We ran r2SCAN+U on RaFe2CmO5 (No. 123) and found that its net magnetic moment is 0.00 μB per formula unit.